According to PW91, tetragonal AuK₂RbO [P4/mmm] has a Debye temperature (elastic) of 173.8 K.
At the DFT (PBE) level, the (010) surface of Ge2SiN4 [P21/m] (7.6 Å film) shows a calculated smallest direct gap of 0.933 eV.
According to DFT-LDA, a neutral Ti vacancy (site 3 of 3) in tetragonal AlInTi₆C₂ [P4/mmm] (30-atom cell, from the pure elements) (remark: doubtful: it includes the strain energy of another functional's geometry) has an energy of formation of 3.5 eV.
According to DFT-LDA, the (001) surface of Hf2Au [I4/mmm] (5.9 Å film) has an electronic DOS in a window of about ±0.2 eV centered on the Fermi energy of 2.092 states/eV per atom.